Calculated properties

[binary-encounter-Bethe (BEB) theory on G0W0 levels//ωB97X-D3(BJ)] gaseous CrF3, name: chromium trifluoride (remark: not checked against measurements): total electron-impact ionization cross section at 12 eV = 0.00337 Å², total electron-impact ionization cross section at 15 eV = 0.141 Å², total electron-impact ionization cross section at 20 eV = 1.21 Å², total electron-impact ionization cross section at 30 eV = 3.26 Å², total electron-impact ionization cross section at 50 eV = 5.43 Å², total electron-impact ionization cross section at 70 eV = 6.40 Å²
[r²SCAN+rVV10] Y:ZrO2 in the antipolar Pbca phase, 12.5 cation% Y, with compensating V_O on 3.12% of O sites, epitaxial constraint: polar phase (001), biaxial strain 0%, orientation of lowest energy for this phase, 1 SQS, Zr28Y4O62: average QTAIM atomic charge of Y = 2.25 e, average QTAIM atomic charge of Zr = 2.68 e, average QTAIM atomic charge of O = -1.36 e
[r²SCAN on HSE06 geometries] sapphire (Al2O3), (Ca_Al–La_Al) defect complex, charge 0, spin 1/2, about C1 symmetry, nucleus: O with 3 Al at 1.86 to 1.96 Å and 1 Ca at 2.47 Å, with the most spin: ¹⁷O quadrupole coupling constant = -5.94 MHz, atomic spin population (Voronoi partitioning) = 0.429 electrons
[LAK with a full core hole on r²SCAN geometries] non-crystalline Ga2O3, O atom (of a hydroxyl; neighbours Ga at 1.96 Å (which has 5 O), Ga at 2.05 Å (6 O), Ga at 2.14 Å (5 O); H at 0.992 Å; 0.99 Å from the defect) at interstitial H (charge +1; as a hydroxyl; nearest metals Ga at 2.4 Å, Ga at 2.4 Å, Ga at 2.5 Å, Ga at 2.5 Å and Ga at 2.6 Å), 1 eV broadening, energies calibrated against the measured ZnO peak (remark: not checked against measurements; a learned potential made the glass): peak absorption cross section at the oxygen K edge (1st peak out of 3) = 1.33 Mb, O K-edge absorption cross section at the 2nd of 3 peaks = 1.07 Mb, peak absorption cross section σ_peak at the oxygen K edge (3rd peak out of 3) = 0.53 Mb
[r2SCAN] rutile GeO2 (P42/mnm) with a 4.17% Sb fraction on the Ge sublattice (1.5×10²¹ cm⁻³), periodic neutral impurities, r2SCAN lattice of the undoped host, spin-orbit coupling neglected (remark: the same calculation in HSE06 missed its lab check; the Fermi level is uncertain): E_F − E_V = 3.677 eV, absorption-edge blueshift = 1.460 eV
[ωB97X-D3(BJ)] gas-phase protolysis Cu(hfac)(vtms) + HI → Cu(vtms)I + Hhfac, Hhfac: hexafluoroacetylacetone (enol), hfac: hexafluoroacetylacetonate, vtms: vinyltrimethylsilane, SiC5H12: entropy change from separated reactants to the transition state on the singlet potential energy surface at 298 K and 1 bar = -155.2 J/(mol K), vibrational zero-point component of Δ‡H on the singlet PES referenced to the separated reactants = -1.8 kJ/mol
[binary-encounter-Bethe (BEB) theory on Hartree-Fock orbitals with an ωB97M-V threshold] gaseous AlHF2, name: difluorohydridoaluminium (remark: this method missed its lab check): total electron ionization (EI) cross-section maximum = 4.50 Å²
[PBEsol] OH-terminated α-cristobalite SiO2(101) with 4.9 single Si-OH groups per nm², band of the Si-O stretch of OH bonded to Hf and Si (one mode per cell) at the reacting site after the step O-HfCl3* + NH3 → O-HfCl2(NH2)* + HCl (earlier: HfCl4 binds at O-H and loses Cl as HCl), simulation cell of 1.6 nm² (remark: another conformer than in r2SCAN+rVV10; the product may have lower forms): mean length of the bonds involved in the stretch = 1.680 Å
[r2SCAN] Mo3Si (space group Pm-3n), vacancy-mediated Ca diffusion, Mo sublattice, paired with V_Mo, rich limits at the elemental references or the onset of spontaneous vacancy formation, other compounds not considered (remark: this method missed its lab check; diffusion in real samples may be far faster): activation energy of diffusion with equilibrium vacancies, Mo-rich = 4.86 eV, activation energy of diffusion with equilibrium vacancies, Si-rich = 4.42 eV
[binary-encounter-Bethe (BEB) theory on G0W0 levels//ωB97X-D3(BJ)] gaseous GaF2Br, name: bromodifluorogallium (remark: not checked against measurements): electron energy E_max at peak ionization cross section = 92 eV
[RPBE ΔSCF on r²SCAN+rVV10 geometries] pristine W(110), C atom (in C4H10AlO; bonded to 3 H and C; one of 2 alike) of the adsorbed product of the step AlMe2(OiPr) → AlMe(OiPr)* + Me*, adsorbed at an areal density of 0.88/nm² (remark: its lab check passed, but had no case like this; the product may have lower forms): C 1s core-level binding energy relative to E_F (calibrated against one experimental peak) = 285.00 eV
[r2SCAN] ferroelectric LiNbO3 (space group R3c), point defect Sr_Li: N_unpaired (q = +1) = 0.0, N_unpaired (q = 0) = 1
[r2SCAN] In-Ga-Zn oxide (amorphous, 1:3:6 metal atomic ratio), Ga atom (bonded to 4 O; 3.06 Å from the defect) at an O vacancy holding two H (charge +2; as one H on metal and a hydroxyl; the missing O was bonded to 1 Ga and 3 Zn; nearest metals Ga at 1.6 Å, Zn at 2.1 Å, Zn at 2.1 Å, Zn at 2.6 Å and In at 3.4 Å) (remark: such values missed their lab check; a learned potential made the glass): quadrupole interaction constant C_Q of the ⁷¹Ga nucleus = -18.6 MHz, η_Q = 0.33
[HISS] 4H-SiC, (Ge_Si–H_i) defect complex, at the k site of Si, total magnetic moment 1 μ_B for q = 0 and 0 μ_B for q = -1 (remark: one charge is never the lowest (negative U); the pair isn't bound at some charges; such values missed their lab check): Franck–Condon shift d_FC in charge state 0, from the geometry of charge state -1 = 0.75 eV, Huang–Rhys factor for lattice relaxation after the charge-state change -1 → 0, evaluated in charge state 0 = 11, effective phonon energy ħΩ in charge state 0, along the 0/-1 configuration coordinate = 65 meV, Franck–Condon shift d_FC in charge state -1, from the geometry of charge state 0 = 0.83 eV, Huang–Rhys factor for lattice relaxation after the charge-state change 0 → -1, evaluated in charge state -1 = 11, effective phonon energy ħΩ in charge state -1, along the 0/-1 configuration coordinate = 72 meV
[HISS] bixbyite In2O3, (N_O–H_i) defect complex, net magnetization 1 μB (q = +3), 0 μB (q = +2), metastable geometry for q = +3 (remark: it has rearranged away from the named sites; one charge is never the lowest (negative U); the pair isn't bound at some charges; one vibration describes it poorly; such values missed their lab check): Huang–Rhys factor for lattice relaxation after the charge-state change +2 → +3, evaluated in charge state +3 = 56, effective phonon energy ħΩ in charge state +3, along the +3/+2 configuration coordinate = 22 meV, Huang–Rhys factor for lattice relaxation after the charge-state change +3 → +2, evaluated in charge state +2 = 50, effective phonon energy ħΩ in charge state +2, along the +3/+2 configuration coordinate = 28 meV, emission linewidth at 0 K for electron capture by the +3 charge state = 0.47 eV
[one-shot HSE06 on r²SCAN+rVV10 orbitals and geometries] isolated slab with 5 metal-atom layers built from bulk P42/nmc Hf0.5Zr0.5O2 in the (101) orientation, hkl for a 3.6 × 3.6 × 5.2 Å cell, Hf/Zr planes alternating, +4 O (peroxide) per face per 45 Å² (remark: not checked against measurements; the bare film is only metastable; it may have no barrier to the lower form; only metastable): adsorption energy per O atom as peroxide, relative to the bare film and O2 (negative if favorable) = 0.669 eV, ionisation energy change ΔIE from the bare film (bulk band-edge reference, two-face average) = 0.29 eV